{"formula": "double perovskite calcium magnesium tungstate", "xc": "SCAN", "remark": "doubtful: it includes the strain energy of another functional's geometry", "energy of mixing from Ca3WO6 and Mg3WO6 in the P21/c structure [meV/atom]": -69.42}